Simulation summary

SrY2Sn9 [P4/mmm], Sc substituting for Y, 1 in 4 / HSE06 / DOS near EF (about ±0.4 eV): 0.411 states/eV per atom
ordered Ta0.4375Nb0.5625 [Pm-3m, #221] / PBEsol / DOS near EF (about ±0.4 eV): 1.373 states/eV per atom
intermetallic RuCu3Zn4 [P4/mmm, #123], Ru_Zn⁰, supercell size: 32 atoms / OFR2 / DOS near EF (about ±0.4 eV): 0.421 states/eV per atom
calcium yttrium sulfide CaYS2 [P63/mmc, #194] / mBEEF / DOS near EF (about ±0.4 eV): 0.341 states/eV per atom
Ba2GeBi5 [I4mm, #107], Vac_Bi⁰ (12-fold site), supercell size: 32 atoms / PBEsol / DOS near EF (about ±0.4 eV): 0.513 states/eV per atom
2H-TaS2 [P63/mmc], Sn substituting for S, 25% Sn / r2SCAN+D3(BJ) / DOS near EF (about ±0.4 eV): 0.503 states/eV per atom
W3MoSi2C6 [P3m1, #156], Vac_W⁰ (site 2 of 3), supercell size: 48 atoms / v2-sregTM / DOS near EF (about ±0.4 eV): 0.411 states/eV per atom
intermetallic AuAg2In [P4/mmm, #123] / HSE06 / DOS near EF (about ±0.4 eV): 0.283 states/eV per atom